DFT results

- ZnGa3ON3 (No. 31): r2SCAN meta-GGA (remark: without LO-TO splitting) maximum zone-center phonon frequency (no LO-TO splitting) 700 cm⁻¹
- CdAlSbS (R3m): HSE06, on the structure from r2SCAN+rVV10 HSE06 electronic dielectric constant 7.31
- TmZrN2 (No. 166): linear response in r2SCAN dimensionless e-ph coupling constant 0.50
- defect chalcopyrite HgIn2Te4 (I-4), temperature: 300: Boltzmann equation in PBEsol average lattice thermal conductivity at 300 K from the Boltzmann transport equation (PBEsol) 1.34 W/mK, phonon thermal conductivity κ_ph in the direction where it is lowest, from the Boltzmann equation with the PBEsol functional at 300 K 1.34 W/mK, ratio of highest to lowest directional lattice thermal conductivity at 300 K from the Boltzmann transport equation with PBEsol 1.00, mean relative phonon linewidth at 300 K (BTE, PBEsol) 1.54 %, coherence fraction κ_C/κ_L at 300 K (PBEsol, BTE) 2.98 %
- Ag2SnSeS2 (No. 9): HSE06 hybrid DFT ΔH_f -0.33 eV/atom
- Mg2HgF6 (No. 136): r2SCAN meta-GGA ΔH_f -3.05 eV/atom
- Y5HfN4 (No. 12): r2SCAN meta-GGA net magnetization 0.00 μ_B/atom
- Cu2MgSiSe2S2 (No. 31): DD-r2SCANH with spin-orbit coupling DD-r²SCANH direct–fundamental gap difference E_g,dir − E_g 0.00 eV
- B2 MgO: PBE0 computed band gap 4.97 eV [experiment: MgO (rock salt, Fm-3m): band gap 7.7 eV]
- CsRe3O6F10 (No. 2): HSE06 hybrid DFT computed band gap 4.98 eV
- CaCo2Si2 (I4/mmm): r2SCAN meta-GGA blueshift of the highest-frequency Raman-active mode under 1% linear compression 13.3 cm⁻¹
- La3TbO6 (No. 148), (12-32) slab: r2SCAN meta-GGA surface energy per unit area 1.08 J/m^2
- Al8SiO14 (No. 26), (110) slab: r2SCAN meta-GGA surface energy per unit area 1.97 J/m^2
- CaV4O9 (No. 85): Boltzmann equation in r2SCAN+U off-diagonal share of the phonon thermal conductivity at 300 K in an r2SCAN+U BTE calculation 5.54 %, mean relative phonon linewidth at 300 K (BTE, r2SCAN+U) 1.12 %
- LaOsSi3 (No. 107): r2SCAN meta-GGA E_p,mid/E_p,max of the three principal plasma energies 0.74, total solar absorptance of a smooth, flat surface 45 %, T_vis (daylight, 200 nm thick film) 0.00 %, −ε_1/ε_2 at 555 nm 0.02, reflectance (555 nm) 55 %, polarised reflectance contrast ΔR at 555 nm 12 points
- Sn2Se3 (P-3m1): isotropic Eliashberg theory in r2SCAN T_c (iso. Eliashberg, r2SCAN) 2.7 K